{"formula": "SeTeZn₂ (112̄0) surface", "sg": "R3m, no. 160", "case": "t_film = 6.2 Å", "xc": "PBE+D3", "theoretical minimum direct band gap [eV]": 2.142, "experimental value": "bulk ZnSe0.5Te0.5 (alloy, F-43m): band gap 2.12 eV"}
{"formula": "α-lithium metaaluminate", "sg": "R3̄m, no. 166", "xc": "HSE06@PBE", "theoretical minimum direct band gap [eV]": 8.042}
{"formula": "AlAs₂Ga₂P (112̄0) surface", "sg": "P3m1, no. 156", "case": "t_film = 5.9 Å", "xc": "PBEsol", "theoretical minimum direct band gap [eV]": 0.492}
{"formula": "HfSnS₄ (hafnium tin sulfide)", "sg": "P2₁, no. 4", "case": "(1 0 0)-oriented surface, t_film = 6.2 Å", "xc": "HSE06@PBE", "theoretical minimum direct band gap [eV]": 2.452}
{"formula": "GeS₄Zn₂", "sg": "I4̄2m, no. 121", "xc": "HSE06@PBE", "theoretical minimum direct band gap [eV]": 3.610}
{"formula": "zinc-blende SiSn (1 1 0) surface", "case": "hydrogen-terminated film, 10.7 Å thick", "xc": "GLLB-SC", "theoretical minimum direct band gap [eV]": 1.722}
{"formula": "GeSb₂Se₂Te₂", "sg": "R3m, no. 160", "case": "two-dimensional crystal, 2-layer", "xc": "HSE06", "remark": "doubtful: the gap is so narrow that the bands may be crossed or inverted", "theoretical minimum direct band gap [eV]": 0.240}
{"formula": "GeSeSnTe", "sg": "Pm, no. 6", "case": "two-dimensional crystal, 1 layer thick", "xc": "HSE06@PBE", "theoretical minimum direct band gap [eV]": 0.934}